amorphous In64Hf19Si17 oxide was studied in r²SCAN+rVV10 (remark: a learned potential made the glass), where its Cahill–Pohl κ_min at 300 K equals 0.88 W/(m K), its high-temperature limit of the Cahill-Pohl minimum thermal conductivity equals 0.97 W/(m K), its speed of sound (longitudinal) equals 4.85 km/s and its transverse sound speed c_T equals 2.44 km/s. Within r²SCAN+rVV10, H23N35Si42 glass (2.465 g/cm3) (remark: a learned potential made the glass) is found to have a Cahill–Pohl κ_min at 300 K of 1.5 W/(m K), a high-temperature limit of the Cahill-Pohl minimum thermal conductivity of 2.0 W/(m K), a speed of sound (longitudinal) of 8.41 km/s and a transverse sound speed c_T of 4.85 km/s. Ta2O5–TeO2 glass (58.7 mol% Ta2O5, 41.3 mol% TeO2) was studied in r²SCAN+rVV10 (remark: a learned potential made the glass), where its Cahill–Pohl κ_min at 300 K equals 0.68 W/(m K), its high-temperature limit of the Cahill-Pohl minimum thermal conductivity equals 0.72 W/(m K), its speed of sound (longitudinal) equals 3.59 km/s and its transverse sound speed c_T equals 2.04 km/s. amorphous Si77K14Mg9 oxide was studied in r²SCAN+rVV10 (remark: a learned potential made the glass; the cells have voids), where its Cahill–Pohl κ_min at 300 K equals 0.96 W/(m K), its high-temperature limit of the Cahill-Pohl minimum thermal conductivity equals 1.1 W/(m K), its speed of sound (longitudinal) equals 5.27 km/s and its transverse sound speed c_T equals 3.21 km/s. Within r²SCAN+rVV10, amorphous Ga70Ge30 oxide (remark: a learned potential made the glass) is found to have a Cahill–Pohl κ_min at 300 K of 1.0 W/(m K), a high-temperature limit of the Cahill-Pohl minimum thermal conductivity of 1.1 W/(m K), a speed of sound (longitudinal) of 5.27 km/s and a transverse sound speed c_T of 2.80 km/s. La2O3–ZrO2–GeO2 glass (36.1 mol% La2O3, 54.4 mol% ZrO2, 9.5 mol% GeO2) was studied in r²SCAN+rVV10 (remark: a learned potential made the glass), where its Cahill–Pohl κ_min at 300 K equals 0.85 W/(m K), its high-temperature limit of the Cahill-Pohl minimum thermal conductivity equals 0.94 W/(m K), its speed of sound (longitudinal) equals 5.01 km/s and its transverse sound speed c_T equals 2.54 km/s. amorphous Hf72Si28 oxide was studied in r²SCAN+rVV10 (remark: a learned potential made the glass), where its Cahill–Pohl κ_min at 300 K equals 0.88 W/(m K), its high-temperature limit of the Cahill-Pohl minimum thermal conductivity equals 0.97 W/(m K), its speed of sound (longitudinal) equals 4.59 km/s and its transverse sound speed c_T equals 2.43 km/s. Within r²SCAN+rVV10, HfO2–BaO glass (65 mol% HfO2, 35 mol% BaO) (remark: a learned potential made the glass) is found to have a Cahill–Pohl κ_min at 300 K of 0.69 W/(m K), a high-temperature limit of the Cahill-Pohl minimum thermal conductivity of 0.73 W/(m K), a speed of sound (longitudinal) of 3.99 km/s and a transverse sound speed c_T of 2.07 km/s. Within r²SCAN+rVV10, Ge19Sb28Te32Se21 glass (at.%) (remark: a learned potential made the glass; its conductivities tend to be high) is found to have a Cahill–Pohl κ_min at 300 K of 0.27 W/(m K), a high-temperature limit of the Cahill-Pohl minimum thermal conductivity of 0.28 W/(m K), a speed of sound (longitudinal) of 2.37 km/s and a transverse sound speed c_T of 1.30 km/s. Within r²SCAN+rVV10, amorphous La82Hf18 oxide (remark: a learned potential made the glass) is found to have a Cahill–Pohl κ_min at 300 K of 0.70 W/(m K), a high-temperature limit of the Cahill-Pohl minimum thermal conductivity of 0.76 W/(m K), a speed of sound (longitudinal) of 4.37 km/s and a transverse sound speed c_T of 2.19 km/s. Ge10Sb25Se55S10 glass (at.%) was studied in r²SCAN+rVV10 (remark: a learned potential made the glass; its conductivities tend to be high), where its Cahill–Pohl κ_min at 300 K equals 0.27 W/(m K), its high-temperature limit of the Cahill-Pohl minimum thermal conductivity equals 0.27 W/(m K), its speed of sound (longitudinal) equals 2.28 km/s and its transverse sound speed c_T equals 1.24 km/s. Hf0.72Si0.19Zr0.09O0.8N0.8 glass was studied in r²SCAN+rVV10 (remark: a learned potential made the glass), where its Cahill–Pohl κ_min at 300 K equals 0.98 W/(m K), its high-temperature limit of the Cahill-Pohl minimum thermal conductivity equals 1.1 W/(m K), its speed of sound (longitudinal) equals 5.19 km/s and its transverse sound speed c_T equals 2.73 km/s.